Computed values

## Ti4AgZn in P4/mmm, (110) surface, 6.2 Å film
HSE06 results
density of states within about 0.2 eV of the Fermi level: 0.763 states/eV per atom

## (010) orthorhombic Ti2ZrSiO8 surface in Cmmm, thickness t = 9.7 Å
PBEsol results
surface energy: 0.81 J/m²

## orthorhombic Cd2STe in Pmn21
PBEsol results
calculated widest gap near the Fermi level: 0.328 eV
calculated gap between filled and empty levels: 0.328 eV

## Hf2ZrTiN4 in C2/m, (010) surface, 4.7 Å film
r2SCAN results
mean distance to the nearest neighbour: 2.156 Å
distance between the film's outermost nuclei: 3.041 Å
shortest distance between two atoms: 2.123 Å

## triclinic Al8Ga2V in P-1
LDA results
calculated band gap: 0.00 eV

## (001) triclinic Cu2NiLa surface in P-1, thickness t = 12.0 Å
HSE12s results
calculated band gap: 0.00 eV

## (110) tetragonal Au4PtSc5 surface in P4/mmm, thickness t = 7.1 Å
vdW-DF-cx results
remark: doubtful
density of states within about 0.2 eV of the Fermi level: 0.941 states/eV per atom

## Zn2AlGa3Se8 in R-3m
r2SCAN results
calculated band gap: 0.98 eV

## (010) orthorhombic Ti3B4 surface in Immm, thickness t = 6.5 Å
MS-B86bl results
work function: 4.17 eV

## (11-20) trigonal Ga6Zr10N surface in P-31m, thickness t = 8.1 Å
PBEsol results
density of states within about 0.2 eV of the Fermi level: 1.013 states/eV per atom

## SnPb7S2Se2Te4 in I4mm
rMS-RPBEl results
remark: doubtful: it includes the strain energy of another functional's geometry
energy of mixing from Pb4SSeTe2 and Sn4SSeTe2 in the P4mm structure: -2.741 meV/atom

## trigonal Zr2N2Te in P-3m1, point defect Nb_{Zr}, 1/12 substitution
PBEsol results
density of states within about 0.4 eV of the Fermi level: 0.167 states/eV per atom

## Ta2Nb5 in R-3m
MACE-MPA-0 (machine-learned potential) results
lowest optical phonon at the zone centre (negative if imaginary): 86.33 cm⁻¹

## (110) cubic Pd2MgSb surface in Fm-3m, thickness t = 6.8 Å
HSE06 results
remark: doubtful: it includes the strain energy of another functional's geometry
surface energy: 0.87 J/m²

## trigonal SiC in P3m1
r²SCAN50 results
calculated widest gap near the Fermi level: 5.126 eV
calculated gap between filled and empty levels: 5.126 eV
expt.: SiC (6H): band gap = 3.0 eV (approximate value)

## (100) tetragonal Sn2AgLa2 surface in P4/mbm, thickness t = 11.4 Å
PBEsol results
calculated band gap: 0.00 eV

## monoclinic Y2Ba2O5 in C2/m
r2SCAN results
volume: 17.4 Å³ per atom

## tetragonal CuZr8 in I4/mmm
HSE06 results
remark: doubtful: it includes the strain energy of another functional's geometry
formation energy: 0.11 eV per atom

## (010) monoclinic InBi2S4Cl surface in C2/m, thickness t = 3.9 Å
PBEsol results
surface energy: 0.26 J/m²

## La3Al3Si in Imm2, (010) surface, 11.0 Å film
PBEsol results
work function: 3.31 eV

## tetragonal FeTlK2O4 in I-4
PBEsol0 results
remark: not the ground state
calculated band gap: 2.64 eV

## monoclinic PbSnTi4Ta2 in C2
PBEsol results
formation energy: -0.14 eV per atom

## (100) tetragonal TaHfN surface in P4/nmm, thickness t = 6.5 Å
HSE06 results
density of states within about 0.2 eV of the Fermi level: 0.516 states/eV per atom

## rhombohedral CrCl3 in R-3, sheet, 1 layer
rev-vdW-DF2 results
formation energy: -1.22 eV per atom